First-principles data

the RPA on the spins' coupling (on r2SCAN+U's orbitals) run on Al2FeO4 in #141 finished: energy of antiparallel relative to parallel spins in the random phase approximation = -12 meV per magnetic atom
the RPA on the spins' coupling (on r2SCAN+U's orbitals) run on pyrophanite (MnO3Ti) finished: energy of antiparallel relative to parallel spins in the random phase approximation = -31 meV per magnetic atom
the RPA on the spins' coupling (on r2SCAN+U's orbitals) run on α-Cu3V2O8 in P-1 (remark: too small to rank the orders) finished: energy of antiparallel relative to parallel spins in the random phase approximation = -4 meV per magnetic atom
the RPA on the spins' coupling (on r2SCAN+U's orbitals) run on CuC5H6O4·H2O in P21/c finished: energy of antiparallel relative to parallel spins in the random phase approximation = -12 meV per magnetic atom